| Formula | Space group | Case | Functional | Remark | Result |
|---|---|---|---|---|---|
| the first intermediate in the aqueous cleavage of the Ge-Ge bond of GeH(GeH3)(OH)-GeH3 (a cluster model of germanium) by water (helped by NH3) | - | 3 further explicit waters, etchant at 1 mol/L, associative path; at this point: adduct | B3LYP-D4/C-PCM | - | Ge–Ge distance to the leaving group 2.441 Å |
| otherwise clean AlN(10-10) | - | reaction Al(CH3)2* + H* → AlCH3* + CH4(g) (elimination from an adsorbed fragment; the group's CH3 leaves with the other site's H) at two bonded surface atoms (Al-H and N-Al(CH3)2), 1.23 nm² supercell | r²SCAN+rVV10 | the saddle covers only a later part of the step; the surface rearranged as it relaxed | zero-point correction to the activation barrier (from the start of the path) -0.08 eV |
| HfZrO4 | Pc | fluorine at the oxygen position, O site, CN = 1 Hf + 2 Zr, ⟨d⟩ = 2.11 Å, M = 0 μB (q = +1) and 1 μB (q = 0), metastable geometry for q = +1 | r2SCAN | this method missed its lab check | E(+/0) - E_VBM 4.41 eV; E_CBM - E(+/0) 0.06 eV |
| anatase TiO2 (101) (bulk I41/amd, free-standing slab, 6 cation layers) | - | 2×1 cell, bare, doped with 1 N for O and 1 F for O per 39 Å² cell, dopants in the outermost cation layer | one-shot HSE06 on r²SCAN+rVV10 orbitals and geometries | not checked against measurements; one-shot gaps come out too wide in this compound; the k-mesh can miss a band edge | EA (surface nearest the dopants) 4.18 eV; electron affinity χ on the far side of the film 4.27 eV; calculated bandgap (counting any surface states) 3.7 eV |
| single Ca atom on freestanding 1H-MoTe2 monolayer with an Te divacancy formed by removing the top and bottom Te atoms of one column | - | at the top of the penetration barrier | r²SCAN+rVV10 | - | distortion energy of the sheet 2.04 eV |
| Mo(110)-(2×1)-O with O in threefold hollows at half-monolayer coverage | - | band of the antisymmetric Mo-N stretch of NH2 bonded to two Mo (one mode per cell) at the reacting site after the step NH3 → NH2* + H* (NH3 dissociates at a bond to H), cell area 1.1 nm² | PBEsol | not checked against measurements; the product may have lower forms | surface-normal component of the infrared intensity per cell 0.0 km/mol |
| amorphous Si28B6P4O75 (BPSG, 3 B : 2 P : 14 Si) | - | reaction Si-O + HCl → Si-Cl + H-O of one molecule with one Si-O bond, single reaction site picked for a low TS: breaking bond 1.61 Å, first shell of attacked Si 4 O, first shell of leaving O 2 Si, angle at leaving atom 140° | PBE0-D3(BJ) on r²SCAN+rVV10 geometries | barely checked against measurements; the glass is a bond-switching model; probably about 0.2 eV too low, to judge by coupled cluster on molecules; the highest of 2 saddles; the attacked bond doesn't fully break | ETS (vs. free gas + empty glass) 1.06 eV; activation energy relative to the molecule's lowest-energy state next to the bond 0.98 eV |
| dissociative attachment process e + ZrCl3(OAc) → Cl + ZrCl2(OAc)⁻ in the gas phase | - | - | CCSD(T)//ωB97X-D3(BJ) | not checked against measurements; a ground state's spin is unsure | thermochemical threshold at 0 K 3.71 eV |
| monoclinic As2Se3 | P21/c | Au on As's site, on the 4e site with 3 Se neighbours at a mean 2.43 Å | r²SCAN+rVV10 | - | Bader charge on Au for defect charge state q = +2 0.04 e; Bader charge on Au for defect charge state q = +1 0.12 e; Bader charge on Au for defect charge state q = 0 0.08 e; Bader charge on Au for defect charge state q = -1 0.04 e; Bader charge on Au for defect charge state q = -2 -0.02 e |
| amorphous indium gallium oxide with an atomic In:Ga ratio of 2:1 | - | O atom (bonded to 1 In and 3 Ga; 2.90 Å from the defect) at an O vacancy holding one H (charge +1; as H on metal; the missing O was bonded to 2 In and 2 Ga; nearest metals Ga at 1.8 Å, In at 2.2 Å, Ga at 2.3 Å, In at 2.4 Å and Ga at 3.4 Å) | HSE06 on r²SCAN geometries | such values missed their lab check; a learned potential made the glass; the structure isn't a minimum in HSE06 | nuclear quadrupole coupling constant C_Q of ¹⁷O 5.16 MHz |
| clean, distorted cubic TaN(100) surface | - | Si atom (bonded to 4 O, and to N of the surface) of intact adsorbed Si(OEt)4, θ = 0.65 nm⁻² | r²SCAN ΔSCF on r²SCAN+rVV10 geometries | not checked against measurements; the thin slab distorts; the surface is metastable, as it has a lower form; the slab is probably too thin, so it may be 0.4 eV off; the hole is probably overscreened in this small cell | core-level Si 2p3/2 binding-energy shift (relative to Si bonded to 4 O in gaseous Si(OEt)4, after adding the adsorbate-free surface's work function) -1.02 eV; final-state (screening) part of the Si 2p3/2 shift (relative to Si bonded to 4 O in gaseous Si(OEt)4, after adding the adsorbate-free surface's work function) -2.54 eV |
| gaseous YCp2(SH) | - | name: bis(cyclopentadienyl)(sulfanyl)yttrium | ωB97M-V//ωB97X-D3(BJ) | - | S 3p character of the vertically ionized orbital 89 %; Y 4d character of the vertically ionized orbital 9 %; root-mean-square radius of the orbital emptied on vertical ionisation 1.4 Å |
| clean (111) surface of platinum | - | surface Pt atom (bonded to H and 9 Pt; 0.1 Å above the adsorbate-free surface's top heavy atom; one of 3 alike) beside the adsorbed product of the step H2O → OH* + H* (H2O dissociates at a bond to H), θ = 0.94 nm⁻² | r²SCAN on r²SCAN+rVV10 geometries | the program warned about the relaxation's electronic state; the product may have lower forms | ground-state Bader charge of Pt -0.02 e; Bader atomic charge q(Pt) in the core-hole final state, hole charge counted 0.04 e; difference between the highest and lowest initial-state Pt 4f7/2 shifts of like atoms 0.05 eV |
| β-Ga2O3 | - | zinc at the gallium position, Ga site in a shell of 4 O, mean radius 1.84 Å, charge states 0 and -1 with net moments of 1 μB and 0 μB respectively, the -1 state being metastable | HISS | such values missed their lab check | vertical luminescence energy for conduction-band electron capture, initial defect charge 0 2.24 eV; E_opt (vertical), electron photoionization to the conduction band from charge -1 5.08 eV |
| diamond-cubic Ge | Fd-3m | iron on a lattice site, most stable geometry for each charge state | r2SCAN | the spin is unsure | triply degenerate eigenvalue of the elastic dipole tensor (q = -1, EF = Ev, > 0 for dilatation of the crystal) 0.4 eV |
| (0001) face of bare ruthenium | - | ordered monolayer of the thiol C6HF5S (R-SH → RS* + ½ H2, R = pentafluorophenyl), grafting density 2.65 molecules/nm², 1 per simulation cell | rev-vdW-DF2 | this kind of calculation missed its lab check; such changes were mostly too negative; a ring has leant over, and binds through its carbons | work function change upon coating 0.29 eV |
| F at the Al(111)/TiN(111) coincidence interface with Ti-terminated TiN | - | one solute per 0.90 nm² of interface, lattice-matched at 13:12 surface cells with a 16.1° twist, mismatch strain of -1.7% and -1.7% taken up by TiN | RPBE | the same calculation in r2SCAN missed its lab check; an idealized interface, with no sites tried inside the TiN; the conductor would break within itself first; the fracture surfaces are metastable | Rice-Wang change in cleavage work per impurity atom (negative when embrittling), impurity left on the Al side of the cleaved interface -1.11 eV |
| amorphous In-Ga oxide (In:Ga = 3:1) | - | O atom (bonded to 3 In and 1 Ga; 2.94 Å from the defect) at an O vacancy (charge +2; the missing O was bonded to 3 In and 1 Ga; nearest metals In at 2.1 Å, Ga at 2.4 Å, In at 2.5 Å, In at 2.7 Å and Ga at 3.3 Å) | r2SCAN | such values missed their lab check; a learned potential made the glass | nuclear quadrupole coupling constant C_Q of ¹⁷O 1.92 MHz; EFG asymmetry parameter η 0.60 |
| interstitial hydrogen in amorphous indium germanium oxide (In:Ge = 5:1) | - | sample #6 (155 atoms), Fermi level at the CBM, relative to ½H2 | HSE06 (relaxed in HSE06) | a learned potential made the glass; not checked against measurements; includes a lasting rearrangement of the glass | formation energy at the energetically preferred site for a hydroxyl beside a pair of trapped electrons, net charge -1 0.63 eV |
| N_O point defect close to the interface of amorphous HfO2 on amorphous In2O3 | - | 2.3 Å from interface 1 on the amorphous In2O3 side | HISS | one site in one model; the glass itself may hold the carrier; includes a wider rearrangement of the stack; the same calculation in HSE06 missed its lab check | (+5/+4) charge transition level above the a-In2O3 VBM 2.14 eV; (+4/+2) charge transition level above the a-In2O3 VBM 2.33 eV; (+2/-1) charge transition level above the a-In2O3 VBM 2.67 eV |
| one boron atom introduced into the amorphous Ta2N structure | - | lowest-energy site, averaged over cells | r2SCAN | a most stable site has a host atom moved to another place, and a lower one may have been missed; a learned potential made the glass | CN of B 7.7 |
| pristine monoclinic HfO2(001) | - | O atom (in HO2; bonded to O, and to Hf of the surface) of reacted H2O2 (split into HO2 (on Hf) and H (on O)), θ = 0.95 nm⁻² | HSE06 ΔSCF on r²SCAN+rVV10 geometries | its lab check passed, but had no case like this; the surface is metastable, as it has a lower form; other products may be lower; less sure, as electrons probably drifted into a level that the hole pulls down | O 1s core ionization energy (relative to the vacuum level of the surface with no adsorbate, calibrated using one experimental peak) 538.09 eV; EB(O 1s) − EB(substrate O 1s) 2.05 eV |
| amorphous gallium zinc oxide with an atomic Ga:Zn ratio of 2:1 | - | O atom (neighbours Ga at 1.86 Å (which has 4 O), Ga at 1.89 Å (4 O), Ga at 1.95 Å (3 O); 3.18 Å from the defect) at an O vacancy (charge 0; the missing O was bonded to 2 Ga and 1 Zn; nearest metals Zn at 1.6 Å, Ga at 1.7 Å, Ga at 2.4 Å, Ga at 3.1 Å and Ga at 3.2 Å) | HSE06 ΔSCF on r²SCAN geometries | not checked against measurements; a learned potential made the glass | O 1s core-level shift (CLS) from the mean O binding energy in the pristine film 0.07 eV |
| the reaction Hf(NH)F* → Hf(NH)* + F* on Hf/N-terminated HfN(100) | - | - | optB88-vdW//rev-vdW-DF2 | this method puts whole depositions too far uphill | reaction energy relative to isolated adsorbed species, without coadsorbate interactions 0.78 eV |
| Si-O bond scission in SiF3-OSn(OH)3 (Sn silicate cluster model) by aqueous F⁻ | - | 3 additional explicit water molecules, 1 M etchant, associative mechanism | PBE0-D3(BJ)/SMD//B3LYP-D4 | this method missed its lab check; in ωB97M-V/SMD it lies below a neighboring minimum, so is no barrier from that side; includes the metal's uptake of water; the metal may hold too few waters; forms with a further bridge, which can be much lower, were left out | relative Gibbs energy of TS4 (hydrogen transfer, 25 °C, separated reactants taken as zero) -58.4 kJ mol⁻¹ |
| clean (111) surface of aluminum | - | Co atom (in C11H10Co2O5; bonded to 4 C, and to 3 Al of the surface) of the adsorbed product of the step CCTBA → CO* + C11H10Co2O5* (CCTBA dissociates at its Co-C bond), θ = 0.91 nm⁻² | RPBE ΔSCF on r²SCAN+rVV10 geometries | its lab check passed, but had no case like this; its calibration, in a metal, may not carry over; the product may have lower forms; less sure for a transition metal in a compound | binding energy of the Co 2p3/2 photoemission line (zero at the Fermi level, calibrated using one measured line) 779.73 eV |
| amorphous In-Ga-Zn oxide (In:Ga:Zn = 4:1:1) | - | Zn atom (neighbours O at 1.93, 1.93, 1.97 and 1.99 Å; nearest metal Ga at 3.15 Å), defect-free, quenched sample 7 | r²SCAN ΔSCF | not checked against measurements; a learned potential made the glass | Zn 2p core-level shift (CLS) from the mean Zn binding energy in the pristine film -0.33 eV |
| gaseous SnCl3(OSiMe3) | - | name: trichloro(trimethylsiloxo)tin | G0W0@ωB97X-D3(BJ)//ωB97X-D3(BJ) | not checked against measurements | binding energy of occupied level 2, counted from the highest, with levels of like energy grouped 12.2 eV; binding energy of occupied level 3, counted from the highest, with levels of like energy grouped 12.5 eV; binding energy of occupied level 4, counted from the highest, with levels of like energy grouped 12.7 eV; binding energy of occupied level 5, counted from the highest, with levels of like energy grouped 13.8 eV; binding energy of occupied level 6, counted from the highest, with levels of like energy grouped 14.0 eV; binding energy of occupied level 7, counted from the highest, with levels of like energy grouped 14.0 eV |
| (101) surface of α-cristobalite SiO2 with 4.9 Q³ silanols/nm² | - | band of the Si-O stretch of OH bonded to Si (mixed with the motion of the slab's own bonds; one mode per cell) at the reacting site before the step O-HfCl3* + H2Se → O-HfCl2(SeH)* + HCl (earlier: HfCl4 binds at O-H and loses Cl as HCl), cell area 1.6 nm² | HSE06-D3(BJ) | - | average interatomic distance in the bonds that stretch 1.614 Å |
| 4H-SiC | P63mc | N on C's site next to Si on C's site, 4H polytype, charge 0, spin 1/2, on the hexagonal site of C and the quasi-cubic site of C, about Cs symmetry, nucleus: Si with 4 C at 1.88 Å, 4.92 Å from the atom with the most spin | PBEsol on HSE06 geometries | this charge is never the stable one | Voronoi spin population of the atom 0.006 electrons |
| 5-coordinated surface site of ScF3 (100) | - | ligand transfer F* + BCl3 → Cl* + BFCl2, which hands Cl to a top Sc atom (originally bonded to 5 F; already with 1 Cl in place of as many F), 1.62 nm² surface cell | r²SCAN+rVV10 | this method missed its lab check on barriers; a higher saddle may lie on the way; a lower path may exist; other bonds change too; the barrier may be largely the molecule's release from another site; the saddle covers only part of the step; the saddle may be that of another motion | activation energy from the adsorbed state 0.96 eV; ETS − E_separated reactants -0.44 eV; reverse barrier from an intermediate 0.79 eV |
| aqueous cleavage of the Si-O bond of Si(OH)2-O in the ring Si(OH)2O(SiH2O)3 (a cluster model of SiO2) by OH⁻ with N(CH3)4⁺ | - | 1 M pre-complexed etchant, +3 explicit H2O, associative route | r²SCAN-D4/SMD//B3LYP-D4 | this method missed its lab check; the change with temperature is unreliable | decadic logarithm of the Eyring–Polanyi rate per bond in s⁻¹ at 80 °C with the pre-formed etchant complex at 1 mol dm⁻³ 5.0 |